| Formula | Space group | Method | Calculated smallest direct gap [eV] |
|---|---|---|---|
| rhombohedral CsZnCl3 | R-3m | B3LYP | 4.995 |